DFT results

When a symmetric Σ5 [001] tilt grain boundary on the (310) plane of CsCl-type RuAl containing W in place of Al (1.18 solutes per nm² of boundary) is calculated with r²SCAN + Landauer transport (remark: this method missed its lab check on pure metals' clean boundaries; the solute hardly binds there; the solute's site lies off the boundary plane; may not be converged), the solute-induced increase in specific grain boundary resistance is 0.030 fΩ m², the ASR (area-specific resistance) is 2.43 fΩ m², the mean electron reflection probability is 76.0 % and the Landauer conductance per unit area is 0.3133 ×10¹⁵ S/m². When Zn on the In site (Zn_In) in indium gallium zinc oxide (InGaZnO4) (P2/m, no. 10) (ordered cation arrangement, at the In site with 6 O nearest neighbours, mean distance 2.19 Å, net magnetization 2 μB in charge state +1 and 1 μB in charge state 0) is calculated with HISS (remark: one vibration describes it poorly; such values missed their lab check), the effective harmonic phonon energy of the q = +1 potential energy curve in the +1/0 configuration coordinate diagram is 24 meV, the HR factor, q = 0, starting at the q = +1 geometry is 65, the effective harmonic phonon energy of the q = 0 potential energy curve in the +1/0 configuration coordinate diagram is 23 meV and the emission FWHM at 0 K for electron capture in charge state +1 is 0.36 eV. We ran HISS on N on O's site in amorphous In-Zn oxide (In:Zn = 1:1) (mean over sites, Fermi level at the conduction band minimum, against ½N2 and ½O2) (remark: a learned potential made the glass; not checked against measurements, and a related check on crystals missed; a single hole may be bound too weakly) and found that its formation energy in charge state 0 is 4.81 eV. When a substitutional Si impurity at the Sn site (Si_Sn) in tetragonal rutile tin(IV) oxide (minimum-energy configuration at every charge state) is calculated with HSEsol (remark: not checked against measurements), the (1+/0) thermodynamic transition level above the valence band edge is 0.37 eV, the pressure coefficient of the (+1/0) charge transition level with respect to the valence band edge is -11 meV/GPa and the pressure coefficient of the depth of the (+1/0) charge transition level below the conduction band edge is 65 meV/GPa. When gaseous Al2(NEt2)2H4 in the saturated vapor over solid Al2(NEt2)2H4 (crystalline molecular solid, P21/c symmetry, primitive-cell Z = 2) is calculated with rev-vdW-DF2 (remark: this method missed its lab check on differences between like compounds; melting and decomposition are ignored; this method overstates metal-organics' vapor pressures, on average over tenfold; a very soft mode may overstate the entropy and pressure; this functional's sublimation energies depend on the pseudopotentials), the mole fraction in the saturated vapor at a total pressure of 1 Torr is 1. When the reaction BCl3 → BCl2* + Cl* (opening one of the surface's Si-Si bonds) on H-capped silicon (100)-(2×1) surface, one H on each atom of the dimers (cell footprint 1.18 nm², gas pressure set to 10 Pa) is calculated with transition-state theory on optB88-vdW//r²SCAN+rVV10 (remark: r2SCAN+rVV10 missed its lab check on sticking probabilities; with estimated vibrations), the log10(r_net / s⁻¹) per site at 150 °C, competing reactions neglected is -17.4, the log10(r_net / s⁻¹) per site at 250 °C, competing reactions neglected is -14.0, the log10(r_net / s⁻¹) per site at 350 °C, competing reactions neglected is -11.7 and the log10(r_net / s⁻¹) per site at 450 °C, competing reactions neglected is -10.8. When a shorted capacitor of wurtzite GaN (0001) between Ta(110) electrodes (8 cation planes thick, bcc Ta strained to fit the film, single domain) is calculated with LDA on r²SCAN+rVV10 geometries (remark: the same calculation in r2SCAN+rVV10 missed its lab check; an interface reacted; carriers spilled into the film in r2SCAN+rVV10, so barriers and fields reflect a pinned band edge, not the interface; includes any change in the interface's bonding), the ferroelectric modulation of the electron barrier height (polarisation away from minus towards the electrode) is -1.29 eV. When a pair of neutral Mn and Ir atoms in vacuum (different orbitals for different spins, lowest state found) is calculated with scalar-relativistic r²SCAN, the twice the total spin projection (2S_z) at 1.3 Å is 2, the twice the total spin projection (2S_z) at 1.4 Å is 2, the twice the total spin projection (2S_z) at 1.5 Å is 2, the twice the total spin projection (2S_z) at 1.6 Å is 4, the twice the total spin projection (2S_z) at 1.8 Å is 4 and the twice the total spin projection (2S_z) at 2 Å is 6.